Calculated properties

compound & system & method & remark & result \\
\hline
SiH$_{3}$Cl* → SiH$_{3}$* + Cl* on Co/Si-terminated CoSi(100) with 4.3 preadsorbed PF$_{3}$ per nm² & slab cell with a surface area of 1.17 nm² & harmonic transition-state theory on rev-vdW-DF2 & this method missed its lab check on clean surfaces' barriers; it may split as it lands & log10 of the forward rate constant in s⁻¹ (200 °C) 4.2; log10 of the forward rate constant in s⁻¹ (300 °C) 5.6; log10 of the forward rate constant in s⁻¹ (400 °C) 6.5 \\
surface reaction SiCl$_{4}$(a) → SiCl$_{3}$(a) + Cl(a) on the Si termination of NiSi$_{2}$(111) in the presence of 13.0 preadsorbed Si atoms per nm² & slab cell with a surface area of 1.15 nm² & harmonic transition-state theory on rev-vdW-DF2 & this method missed its lab check on clean surfaces' barriers; the saddle is mainly another motion than the bond's breaking & log10 of the forward rate constant in s⁻¹ (200 °C) 7.1; log10 of the forward rate constant in s⁻¹ (300 °C) 8.0; log10 of the forward rate constant in s⁻¹ (400 °C) 8.6; log10 of the reaction probability per collision from the gas (300 °C) -4.0 \\
SiF(CH$_{3}$)$_{3}$* → SiF(CH$_{3}$)$_{2}$* + CH$_{3}$* on Pt(111) & - & harmonic transition-state theory on optB88-vdW//rev-vdW-DF2 & the same calculation in rev-vdW-DF2 missed its lab check on barriers & log10 of the forward rate constant in s⁻¹ (200 °C) 0.1; log10 of the forward rate constant in s⁻¹ (300 °C) 2.1; log10 of the forward rate constant in s⁻¹ (400 °C) 3.5; log10 of the backward rate constant in s⁻¹ (300 °C, per site at unit coverages) -5.7; log10 of the reaction probability per collision from the gas (300 °C) -8.2 \\
HfF* → Hf* + F* on HfN(100) (Hf/N termination) & - & harmonic transition-state theory on r2SCAN+rVV10//rev-vdW-DF2 & the same calculation in rev-vdW-DF2 missed its lab check on barriers & log10 of the forward rate constant in s⁻¹ (200 °C) -1.5; log10 of the forward rate constant in s⁻¹ (300 °C) 0.8; log10 of the forward rate constant in s⁻¹ (400 °C) 2.5; log10 of the backward rate constant in s⁻¹ (300 °C, per site at unit coverages) 6.0 \\
reaction Hf(N(CH3)2)3* → Hf(N(CH3)2)2* + N(CH3)2* on Si-terminated HfSi(210) (axes b < c < a) & - & harmonic transition-state theory on optB88-vdW//rev-vdW-DF2 & the same calculation in rev-vdW-DF2 missed its lab check on barriers; the saddle has no imaginary mode on a rigid slab & log10 of the forward rate constant in s⁻¹ (200 °C) -0.1; log10 of the forward rate constant in s⁻¹ (300 °C) 2.4; log10 of the forward rate constant in s⁻¹ (400 °C) 4.1; log10 of the backward rate constant in s⁻¹ (300 °C, per site at unit coverages) 8.6 \\
MoO$_{2}$Br$_{2}$* → MoOBr$_{2}$* + O* on Mo(321) already carrying 5.4 × 10¹⁴ Si adatoms/cm² & slab cell with a surface area of 1.11 nm² & harmonic transition-state theory on rev-vdW-DF2 & this method missed its lab check on clean surfaces' barriers; it may split as it lands; may be too fast, as any rise to the separated fragments isn't counted & log10 of the forward rate constant in s⁻¹ (200 °C) 9.1; log10 of the forward rate constant in s⁻¹ (300 °C) 9.7; log10 of the forward rate constant in s⁻¹ (400 °C) 10.2 \\
reaction RhCp(CO)* → Rh(CO)* + (Cp)* on Rh(100) & - & harmonic transition-state theory on RPBE//rev-vdW-DF2 & a ligand is bound by another atom than usual; an adsorbate's ring lies on the surface, and has nearly left its metal & log10 of the forward rate constant in s⁻¹ (200 °C) 8.4; log10 of the forward rate constant in s⁻¹ (300 °C) 9.2; log10 of the forward rate constant in s⁻¹ (400 °C) 9.9 \\
step Al(N(CH$_{3}$)$_{2}$)3* ⟶ Al(N(CH$_{3}$)$_{2}$)2* + N(CH$_{3}$)$_{2}$* over Al-terminated RuAl(100) bearing 5.0 × 10¹⁴ Cl atoms cm⁻² & slab cell with a surface area of 1.61 nm² & harmonic transition-state theory on r2SCAN+rVV10//rev-vdW-DF2 & the same calculation in rev-vdW-DF2 missed its lab check on clean surfaces' barriers; the layer rearranges into a higher form than its reference, and a lower one may exist; may be too fast, as any rise to the separated fragments isn't counted & log10 of the forward rate constant in s⁻¹ (200 °C) -4.5; log10 of the forward rate constant in s⁻¹ (300 °C) -1.5; log10 of the forward rate constant in s⁻¹ (400 °C) 0.7 \\
reaction Al(CH3CH(CH2)CH3)3Cl* + ZrCp2Cl* → Zr(CH3CH(CH2)CH3)Cp2Cl* + Al(CH3CH(CH2)CH3)2Cl* on Al-terminated D023-ZrAl3(110) & - & harmonic transition-state theory on rev-vdW-DF2 & this method missed its lab check on barriers; a much lower path may exist; only an estimate, as no saddle converged & log10 of the forward rate constant in s⁻¹ (200 °C, per site at unit coverages) -6.5; log10 of the forward rate constant in s⁻¹ (300 °C, per site at unit coverages) -3.2; log10 of the forward rate constant in s⁻¹ (400 °C, per site at unit coverages) -0.8; log10 of the backward rate constant in s⁻¹ (300 °C, per site at unit coverages) -1.0 \\
Al(N(CH$_{3}$)$_{2}$)Cl(ad) dissociation to AlCl(ad) + N(CH$_{3}$)$_{2}$(ad) over NiAl(100) with Al termination & - & harmonic transition-state theory on r2SCAN+rVV10//rev-vdW-DF2 & the same calculation in rev-vdW-DF2 missed its lab check on barriers & log10 of the forward rate constant in s⁻¹ (200 °C) 3.1; log10 of the forward rate constant in s⁻¹ (300 °C) 4.9; log10 of the forward rate constant in s⁻¹ (400 °C) 6.2; log10 of the backward rate constant in s⁻¹ (300 °C, per site at unit coverages) 3.3 \\
dissociation of adsorbed Si$_{2}$Cl$_{6}$ into adsorbed SiCl$_{2}$SiCl$_{3}$ and Cl on the I-covered, Si-terminated TaSi$_{2}$(10$\bar{1}$2) surface (5.2 I nm⁻²) & slab cell with a surface area of 1.53 nm² & harmonic transition-state theory on RPBE//rev-vdW-DF2 & the saddle has no imaginary mode on a rigid slab; may be too fast, as any rise to the separated fragments isn't counted; the reactant is unbound in this method, so this means little & log10 of the forward rate constant in s⁻¹ (200 °C) -14.1; log10 of the forward rate constant in s⁻¹ (300 °C) -9.7; log10 of the forward rate constant in s⁻¹ (400 °C) -6.5 \\
AlH$_{3}$Cl* → AlH$_{3}$* + Cl* on Al/Cu-terminated η2-CuAl(001) (axes b < c < a) & - & harmonic transition-state theory on r2SCAN+rVV10//rev-vdW-DF2 & the same calculation in rev-vdW-DF2 missed its lab check on barriers; an earlier saddle may be higher & log10 of the forward rate constant in s⁻¹ (200 °C) 8.1; log10 of the forward rate constant in s⁻¹ (300 °C) 8.9; log10 of the forward rate constant in s⁻¹ (400 °C) 9.5; log10 of the backward rate constant in s⁻¹ (300 °C, per site at unit coverages) 10.3 \\